First-principles data

## Sr3La2I6Br6 (P6/m)
r²SCAN+rVV10 results
net magnetization: 0.0 μB/atom

## Cs4P2Zn (R-3m)
DFT (PBE) results
net magnetization: 0.0 μB/atom

## SrOs2Ge2 (I4/mmm)
DFT (r2SCAN) results
net magnetization: 0.0 μB/atom

## GaSe3S3Br3 (C2/m)
r²SCAN+D4 results
net magnetization: 0.0 μB/atom